Computed values

## ditantalum boride (I4/mcm, No. 140)
LDA results
electronic DOS in a window of about ±0.2 eV centered on the Fermi energy: 0.482 states/eV per atom

## GeNiSi (F-43m, No. 216), under biaxial strain of +2% in the (001) plane
PBEsol results
electronic DOS in a window of about ±0.2 eV centered on the Fermi energy: 0.334 states/eV per atom
Fermi velocity averaged over the Fermi surface: 7.487 10⁵ m/s
energy relative to the unstrained structure: 5.398 meV/atom
average in-plane stress (σxx + σyy)/2 (tensile > 0): 2.996 GPa

## Ag-Cu-Ni-Sn compound AgCu3Ni2Sn2 (Amm2, No. 38), under biaxial strain of +3% in the (010) plane
LDA results
electronic DOS in a window of about ±0.2 eV centered on the Fermi energy: 0.478 states/eV per atom

## Ge, sheet
r2SCAN results
electronic DOS in a window of about ±0.2 eV centered on the Fermi energy: 0.102 states/eV per atom
average two-dimensional elastic modulus E2D: 58.54 N/m

## PtAl2 (Fm-3m), on the lattice of PtIn2
PBE results
electronic DOS in a window of about ±0.2 eV centered on the Fermi energy: 0.471 states/eV per atom
Fermi velocity averaged over the Fermi surface: 9.065 10⁵ m/s

## potassium titanium sulfide KTiS2 (R-3m, No. 166), under biaxial strain of +3% in the (11-20) plane
PBE results
electronic DOS in a window of about ±0.2 eV centered on the Fermi energy: 0.444 states/eV per atom
Fermi velocity averaged over the Fermi surface: 1.787 10⁵ m/s
spin polarization near the Fermi level: 71.85 %
maximum site-projected spin moment: 0.797 Bohr magnetons
energy relative to the unstrained structure: 12.71 meV/atom
average in-plane stress (σxx + σyy)/2 (tensile > 0): 3.192 GPa

## titanium chromium oxide TiCrO3 (R-3, No. 148)
PBE results
electronic DOS in a window of about ±0.2 eV centered on the Fermi energy: 0.315 states/eV per atom
spin polarization near the Fermi level: -30.56 %
maximum site-projected spin moment: 2.273 Bohr magnetons

## Ag-In-Bi compound AgIn2Bi (P4/mmm, No. 123)
revTPSS results
remark: doubtful
electronic DOS in a window of about ±0.2 eV centered on the Fermi energy: 0.443 states/eV per atom
Fermi velocity averaged over the Fermi surface: 9.408 10⁵ m/s

## Ba2O6SbV (Fm-3m, No. 225)
PBEsol results
electronic DOS in a window of about ±0.2 eV centered on the Fermi energy: 0.562 states/eV per atom
spin polarization near the Fermi level: 99.20 %
maximum site-projected spin moment: 1.782 Bohr magnetons

## strontium tungsten oxide SrWO3 (Pm-3m, No. 221), with the lattice vectors of BaWO3
PBEsol results
electronic DOS in a window of about ±0.2 eV centered on the Fermi energy: 0.341 states/eV per atom
Voigt–Reuss–Hill shear modulus: 73.13 GPa
Young's modulus (Voigt–Reuss–Hill average): 192.9 GPa
elastic constant C11: 352.8 GPa
elastic constant C12: 89.81 GPa
elastic constant C44: 48.31 GPa

## AuNiPdSn (P3m1)
revPBE results
remark: doubtful: the k-mesh, or the interpolation on it, may be too coarse
electronic DOS in a window of about ±0.2 eV centered on the Fermi energy: 0.484 states/eV per atom

## PtSeTe (P3m1, No. 156), 1 GPa
vdW-DF2 results
remark: doubtful: it relaxed to a cell whose proportions differ from the given one's by over 8%
electronic DOS in a window of about ±0.2 eV centered on the Fermi energy: 0.323 states/eV per atom
Fermi velocity averaged over the Fermi surface: 4.211 10⁵ m/s

## vanadium molybdenum phosphide VMoP2 (P3m1, No. 156)
LDA results
electronic DOS in a window of about ±0.2 eV centered on the Fermi energy: 0.520 states/eV per atom

## Hf-Rh compound HfRh3 (Pm-3m, No. 221), 12 GPa
SCAN results
electronic DOS in a window of about ±0.2 eV centered on the Fermi energy: 0.714 states/eV per atom
Fermi velocity averaged over the Fermi surface: 5.021 10⁵ m/s

## Ti3PtSi4 (Pm), -1% biaxial strain in the (001) plane
PBE results
electronic DOS in a window of about ±0.2 eV centered on the Fermi energy: 0.608 states/eV per atom

## ordered Ni3Ge0.5Si0.5 (P4/mmm, No. 123), (001) in-plane biaxial strain of -3%, no out-of-plane cell relaxation
PBEsol results
remark: doubtful
electronic DOS in a window of about ±0.2 eV centered on the Fermi energy: 0.426 states/eV per atom

## SiHfSe4 (Cmmm)
revTPSS results
electronic DOS in a window of about ±0.2 eV centered on the Fermi energy: 0.160 states/eV per atom

## Mo-Ag compound MoAg (Cmmm, No. 65)
RPBE results
electronic DOS in a window of about ±0.2 eV centered on the Fermi energy: 0.740 states/eV per atom
Fermi velocity averaged over the Fermi surface: 5.304 10⁵ m/s

## Ag-Ni compound AgNi (P4/mmm, No. 123)
LDA (VWN) results
electronic DOS in a window of about ±0.2 eV centered on the Fermi energy: 1.491 states/eV per atom
Fermi velocity averaged over the Fermi surface: 2.506 10⁵ m/s
spin polarization near the Fermi level: -49.32 %
maximum site-projected spin moment: 0.259 Bohr magnetons

## MoReS2Se2 (R3m)
revTPSS results
electronic DOS in a window of about ±0.2 eV centered on the Fermi energy: 0.475 states/eV per atom

## CNTiZr (P4/mmm, No. 123)
r2SCAN results
electronic DOS in a window of about ±0.2 eV centered on the Fermi energy: 0.317 states/eV per atom
Fermi velocity averaged over the Fermi surface: 6.410 10⁵ m/s

## Ti-Mo-Co compound TiMoCo4 (F-43m, No. 216)
WC results
electronic DOS in a window of about ±0.2 eV centered on the Fermi energy: 1.716 states/eV per atom

## Ni2GaBi (Pmn21)
PW91 results
electronic DOS in a window of about ±0.2 eV centered on the Fermi energy: 0.612 states/eV per atom

## Co3Ge2Mo3Si (P-6, No. 174)
r2SCAN results
electronic DOS in a window of about ±0.2 eV centered on the Fermi energy: 1.111 states/eV per atom